Computed values

Formula  Symmetry  Case  Method  Remark  Result
gas-phase dissociation Rh(allyl)2⁻ → Rh(allyl) + allyl⁻  -  -  ωB97M-V//ωB97X-D3(BJ)  not checked against measurements  dissociation energy at 0 K 3.48 eV
gaseous InH2F  -  name: fluorodihydridoindium  ωB97M-V without VV10//ωB97X-D3(BJ)  not checked against measurements  static electronic polarizability (α<sub>xx</sub> + α<sub>yy</sub> + α<sub>zz</sub>)/3 5.34 Å^3
Ti(Zr) substitutional point defect at the 180° domain wall with (010) wall plane in FE orthorhombic Pca2_1 ZrO<sub>2</sub>  -  tetragonal order retained and polar layers in registry across the DW, defect charge 0, site (0, 0, 0) of the nonpolar reference cell, 1 defect/54 Å² of DW  PBEsol on r2SCAN+rVV10 geometries  not checked against measurements  defect–wall interaction energy, with attraction counted as positive 0.135 eV; absolute value of the defect energy difference between the two domains 0.000 eV
gas-phase dissociative electron attachment e⁻ + Si(iPr)F3 → SiF3 + iPr⁻  -  -  r2SCAN-D4//ωB97X-D3(BJ)  not checked against measurements  thermodynamic energy threshold E<sub>thr</sub> at 0 K 4.06 eV
tetragonal AgPt<sub>5</sub>Si  P4/mmm  crystal structure from r2SCAN  r2SCAN meta-GGA  -  ballistic conductance per unit area across the (001) plane 0.877 ×10¹⁵ S/m²; ballistic conductance per unit area across the (100) plane 0.881 ×10¹⁵ S/m²; ballistic conductance per unit area across the (110) plane 0.867 ×10¹⁵ S/m²; ballistic conductance per unit area across the (101) plane 0.918 ×10¹⁵ S/m²; ballistic conductance per unit area across the (111) plane 0.872 ×10¹⁵ S/m²
the hcp Ru(0001) / 7 atomic planes of N-terminated WC-type TaN(0001) / hcp Ru(0001) junction  -  listed from the bottom up, matched at 16:13:16 surface cells, strained by up to 1.4%, each crystal's close-packed rows turned from the last one's by 14° then 14°  r2SCAN meta-GGA  an idealized interface  interplanar separation across the lower Ru/TaN interface 1.80 angstrom; minimum Ru–N separation across the lower Ru/TaN interface 1.99 angstrom; minimum Ru–Ta separation across the lower Ru/TaN interface 3.00 angstrom
gaseous BMe2(O2CH)  -  name: (formato)dimethylborane  ωB97X-D3(BJ)  -  center-to-ligand B-C separation 1.578 angstrom; center-to-ligand B-O separation 1.644 angstrom; C–B–C valence angle 123 deg; C–B–O angle 112 deg; O–B–O valence angle 79 deg
amorphous InGaZnO_x (In/Ga/Zn molar ratio 1/4/1)  -  O atom (bonded to 3 Ga; 3.21 Å from the defect) at interstitial H (charge -1; as H on metal; nearest metals Ga at 1.6 Å, Ga at 2.2 Å, Ga at 3.2 Å, Ga at 3.3 Å and In at 3.4 Å)  HSE06 on r2SCAN geometries  such values missed their lab check; a learned potential made the glass; usually not the lowest form at this charge; includes a lasting rearrangement of the glass  oxygen-17 quadrupolar coupling C_Q 5.57 MHz